Formula  Functional  Remark  Result
the reaction cyclo[C(C(C)(CH3))CHCHC(CH)CHCH]* → cyclo[C(C(C)(CH3))CHCHC(C)CHCH]* + H* on Ru(10-11)  rev-vdW-DF2  this method missed its lab check  forward activation barrier from the adsorbed reactant 0.59 eV
CHC(ads) → CH(ads) + C(ads) on Al-terminated Al₃Ti(110)  rev-vdW-DF2  this method missed its lab check; the saddle has no imaginary mode on a rigid slab  forward activation barrier from the adsorbed reactant 0.87 eV
bond scission of adsorbed CH₃C(O)₂CHC(CH)O that gives CH₃C(O)₂CHC(C)O* and H* on molybdenum (110)  r2SCAN+rVV10//rev-vdW-DF2  the same calculation in rev-vdW-DF2 missed its lab check  forward activation barrier from the adsorbed reactant 0.80 eV
the reaction POF3* → PF2O* + F* on Ir(111)  optB88-vdW//rev-vdW-DF2  the same calculation in rev-vdW-DF2 missed its lab check  forward activation barrier from the adsorbed reactant 0.36 eV; saddle-point energy with respect to the gaseous reactant -0.06 eV